Computed values

According to r2SCAN+rVV10, TlS in C2/c has a bulk elastic modulus of 26 GPa. As measured, TlS (TlSe type (TlS I), I4/mcm) has a bulk modulus of 29 GPa (polycrystal, 298 K, high-pressure X-ray diffraction).
At the DFT (r2SCAN) level, HfTiPd<sub>2</sub> in I4/mmm shows a bulk elastic modulus of 156 GPa.
At the DFT (r2SCAN) level, Mg<sub>6</sub>GeSe<sub>8</sub> in Fm-3m shows a bulk elastic modulus of 57 GPa.
According to r2SCAN+rVV10, CsLaTe<sub>2</sub> in C2/m has a bulk elastic modulus of 27 GPa.
According to r2SCAN+rVV10, Rb<sub>4</sub>Na<sub>2</sub>Li<sub>2</sub>SrCa<sub>7</sub>I<sub>24</sub> in P1 has a bulk elastic modulus of 13 GPa.
According to DFT (r2SCAN), SrNb<sub>3</sub>Br<sub>9</sub> in P-1 has a bulk elastic modulus of 9 GPa.
According to DFT (r2SCAN), ZnSnP<sub>2</sub> in P-4m2 has a bulk elastic modulus of 75 GPa. When ZnSnP2 (chalcopyrite, I-42d) is measured, the bulk modulus is 69.4 GPa (298 K).
According to DFT (r2SCAN), PbV<sub>2</sub>O<sub>7</sub> in P-31c has a bulk elastic modulus of 28 GPa.
According to r2SCAN+U, CaFeMoSb<sub>2</sub>(PO<sub>4</sub>)<sub>6</sub> in R3 has a bulk elastic modulus of 72 GPa.
According to r2SCAN+rVV10, ZnCl2 in P42/nmc has a bulk elastic modulus of 21 GPa. Experiment gives ZnCl2 (low-pressure phase) a bulk modulus of 15.1 GPa.
At the DFT (r2SCAN) level, Ca<sub>2</sub>Be(SeO<sub>4</sub>)F<sub>4</sub> in I-4m2 shows a bulk elastic modulus of 80 GPa.
According to DFT (r2SCAN), Ta<sub>4</sub>Nb<sub>2</sub>Al<sub>7</sub> in R-3m has a bulk elastic modulus of 165 GPa.
According to DFT-PBEsol, Li<sub>4</sub>Lu<sub>5</sub>Zr<sub>10</sub>N<sub>20</sub> in C2/m has a bulk elastic modulus of 133 GPa.
At the DFT (r2SCAN) level, Zr<sub>4</sub>O in R-3 shows a bulk elastic modulus of 127 GPa.
According to DFT (r2SCAN), PdCu<sub>5</sub>Au<sub>6</sub> in P4/mmm has a bulk elastic modulus of 158 GPa.
At the r2SCAN+rVV10 level, MgAl2SnN4 in Pc shows a bulk elastic modulus of 172 GPa.